{"formula": "HfZrO4", "sg": "Pc", "case": "Al on Hf's site next to interstitial H, polar orthorhombic phase, Hf and Zr in alternate (001) planes, charge +1, spin 1/2, about C1 symmetry, nucleus: Zr with 7 O at 2.04 to 2.29 Å, 2.28 Å from the atom with the most spin", "xc": "HSE06", "remark": "a lower, rearranged state exists; the isotropic part lacks core polarization", "b(⁹¹Zr) (axial hf coupling, A∥ = a + 2b) [MHz]": -0.22}
{"formula": "m-ZrO2", "case": "complex formed by substitutional C on the O site and substitutional C on the O site (C(O)–C(O)), charge -1, spin 1/2, on the O site with 4 Zr at a mean 2.21 Å and the O site with 3 Zr at a mean 2.09 Å, about C1 symmetry, nucleus: Zr with 6 O at 2.03 to 2.51 Å and 1 C at 2.26 Å, 2.26 Å from the atom with the most spin", "xc": "r²SCAN on HSE06 geometries", "remark": "hardly checked against measurements for such a metal; this charge is never the stable one; the orbital term is left out, and may be large; the isotropic part lacks core polarization; in a test radical the isotropic part was over 25% off the all-electron value", "b(⁹¹Zr) (axial hf coupling, A∥ = a + 2b) [MHz]": 3.28}